DFT results

r2SCAN + transition-state theory run on an interstitial H2 molecule in amorphous In-Zn oxide (In:Zn = 1:1), mean over sites beside voids (remark: a learned potential made the glass; not checked against measurements) finished: log10 of the per-second rate of H2 relocation over the lowest barrier, 0 charge state, 100 °C = -3.3, log10 of the per-second rate of H2 relocation over the lowest barrier, 0 charge state, 250 °C = 1.1, log10 of the per-second rate of H2 relocation over the lowest barrier, 0 charge state, 400 °C = 3.6
HSE06 (relaxed in HSE06) + transition-state theory with r2SCAN prefactors run on O vacancy filled by one H in amorphous In-Ga-Zn oxide, In:Ga:Zn atomic ratio 4:2:3, per-site values, averaged (remark: a learned potential made the glass; not checked against measurements; in r2SCAN it would probably ionise first at some sites) finished: log10 hopping rate [s⁻¹], easiest (lowest-Ea) H hop among metals, charge +1, 100 °C = -10.7, log10 hopping rate [s⁻¹], easiest (lowest-Ea) H hop among metals, charge +1, 250 °C = -3.9, log10 hopping rate [s⁻¹], easiest (lowest-Ea) H hop among metals, charge +1, 400 °C = -0.1
r2SCAN + transition-state theory run on a-In-Ga-Zn-O (In:Ga:Zn = 3:1:1) containing an H_i defect, per-site values, averaged (remark: a learned potential made the glass; not checked against measurements) finished: common logarithm of the proton jump frequency in s⁻¹ from one O to another over the lowest barrier, charge state +1, at 100 °C = 6.1, common logarithm of the proton jump frequency in s⁻¹ from one O to another over the lowest barrier, charge state +1, at 250 °C = 8.0, common logarithm of the proton jump frequency in s⁻¹ from one O to another over the lowest barrier, charge state +1, at 400 °C = 9.1
HSE06 + transition-state theory with r2SCAN prefactors run on O vacancy decorated with two H atoms in amorphous InGaZnO4 quenched at 3 K/ps, per-site values, averaged (remark: a learned potential made the glass; not checked against measurements; in r2SCAN it would probably ionise first at some sites) finished: log10 hopping rate [s⁻¹], easiest (lowest-Ea) H hop among metals, charge 0, 100 °C = 3.4, log10 hopping rate [s⁻¹], easiest (lowest-Ea) H hop among metals, charge 0, 250 °C = 6.2, log10 hopping rate [s⁻¹], easiest (lowest-Ea) H hop among metals, charge 0, 400 °C = 7.8
HISS + transition-state theory with r2SCAN prefactors run on interstitial H in non-crystalline In-Zn oxide of metal ratio In:Zn = 1:2, per-site values, averaged (remark: a learned potential made the glass; not checked against measurements) finished: common logarithm of the proton jump frequency in s⁻¹ from one O to another over the lowest barrier, charge state +1, at 100 °C = 2.7, common logarithm of the proton jump frequency in s⁻¹ from one O to another over the lowest barrier, charge state +1, at 250 °C = 5.7, common logarithm of the proton jump frequency in s⁻¹ from one O to another over the lowest barrier, charge state +1, at 400 °C = 7.5
HISS + transition-state theory with r2SCAN prefactors run on doubly H-occupied O vacancy in amorphous indium gallium oxide (In/Ga = 1/2), per-site values, averaged (remark: a learned potential made the glass; not checked against measurements) finished: log10 hopping rate [s⁻¹], easiest (lowest-Ea) H hop among metals, charge 0, 100 °C = -1.0, log10 hopping rate [s⁻¹], easiest (lowest-Ea) H hop among metals, charge 0, 250 °C = 3.1, log10 hopping rate [s⁻¹], easiest (lowest-Ea) H hop among metals, charge 0, 400 °C = 5.3
HSE06 + transition-state theory with r2SCAN prefactors run on V_O-2H complex in a-InGaZnO with In:Ga:Zn = 1:1:4, per-site values, averaged (remark: a learned potential made the glass; not checked against measurements) finished: log10 hopping rate [s⁻¹], easiest (lowest-Ea) H hop among metals, charge 0, 100 °C = 2.6, log10 hopping rate [s⁻¹], easiest (lowest-Ea) H hop among metals, charge 0, 250 °C = 5.5, log10 hopping rate [s⁻¹], easiest (lowest-Ea) H hop among metals, charge 0, 400 °C = 7.1
HISS + transition-state theory with r2SCAN prefactors run on an O vacancy holding one H in amorphous In-Zn oxide (In:Zn = 1:3), mean over sites (remark: a learned potential made the glass; not checked against measurements; in r2SCAN it would probably ionise first at some sites) finished: common logarithm of the jump frequency in s⁻¹, lowest-barrier step from H on a metal to a hydroxyl group, charge +1, 100 °C = -5.3, common logarithm of the jump frequency in s⁻¹, lowest-barrier step from H on a metal to a hydroxyl group, charge +1, 250 °C = -0.1, common logarithm of the jump frequency in s⁻¹, lowest-barrier step from H on a metal to a hydroxyl group, charge +1, 400 °C = 2.9
DD-PBE0 + transition-state theory with r2SCAN prefactors run on V_O defect in amorphous In-Ga-Zn oxide, In/Ga/Zn = 2/1/3, per-site values, averaged (remark: a learned potential made the glass; not checked against measurements; in r2SCAN it would probably ionise first at most sites; a larger cell would probably lower r2SCAN's barrier at most sites) finished: lg(k/s⁻¹) of lowest-barrier vacancy hopping at 100 °C in charge state 0 = -8.2, lg(k/s⁻¹) of lowest-barrier vacancy hopping at 250 °C in charge state 0 = -2.0, lg(k/s⁻¹) of lowest-barrier vacancy hopping at 400 °C in charge state 0 = 1.5
DD-PBE0 + transition-state theory with r2SCAN prefactors run on H interstitial defect in amorphous In2O3, per-site values, averaged (remark: a learned potential made the glass; not checked against measurements) finished: common logarithm of the proton jump frequency in s⁻¹ from one O to another over the lowest barrier, charge state +1, at 100 °C = 6.5, common logarithm of the proton jump frequency in s⁻¹ from one O to another over the lowest barrier, charge state +1, at 250 °C = 8.4, common logarithm of the proton jump frequency in s⁻¹ from one O to another over the lowest barrier, charge state +1, at 400 °C = 9.3
HISS + transition-state theory with r2SCAN prefactors run on an interstitial H2 molecule in amorphous In-Ga-Zn oxide (In:Ga:Zn = 3:2:1), mean over sites beside voids (remark: a learned potential made the glass; not checked against measurements) finished: log10 of the rate per second for H2 converting to one H on a metal site and a hydroxyl, lowest-barrier path, charge 0, at 100 °C = 4.4, log10 of the rate per second for H2 converting to one H on a metal site and a hydroxyl, lowest-barrier path, charge 0, at 250 °C = 6.6, log10 of the rate per second for H2 converting to one H on a metal site and a hydroxyl, lowest-barrier path, charge 0, at 400 °C = 7.8
HSE06 + transition-state theory with r2SCAN prefactors run on amorphous In-Ga-O (In:Ga = 1:1) containing one interstitial H2 molecule, mean of void-adjacent sites (remark: a learned potential made the glass; not checked against measurements) finished: log10 of the rate per second for H2 converting to one H on a metal site and a hydroxyl, lowest-barrier path, charge 0, at 100 °C = 5.0, log10 of the rate per second for H2 converting to one H on a metal site and a hydroxyl, lowest-barrier path, charge 0, at 250 °C = 7.0, log10 of the rate per second for H2 converting to one H on a metal site and a hydroxyl, lowest-barrier path, charge 0, at 400 °C = 8.1
HISS + transition-state theory with r2SCAN prefactors run on interstitial H in amorphous Ga2O3, mean over sites (remark: a learned potential made the glass; not checked against measurements; in r2SCAN it would probably ionise first at some sites) finished: log10 hopping rate [s⁻¹], easiest (lowest-Ea) H hop among metals, charge -1, 100 °C = 0.4, log10 hopping rate [s⁻¹], easiest (lowest-Ea) H hop among metals, charge -1, 250 °C = 4.1, log10 hopping rate [s⁻¹], easiest (lowest-Ea) H hop among metals, charge -1, 400 °C = 6.1
r2SCAN + transition-state theory run on amorphous Ga-Zn-O (Ga:Zn = 2:1) containing one interstitial H2 molecule, mean of void-adjacent sites (remark: a learned potential made the glass; not checked against measurements) finished: log10 of the per-second rate of H2 relocation over the lowest barrier, 0 charge state, 100 °C = 0.9, log10 of the per-second rate of H2 relocation over the lowest barrier, 0 charge state, 250 °C = 4.1, log10 of the per-second rate of H2 relocation over the lowest barrier, 0 charge state, 400 °C = 5.9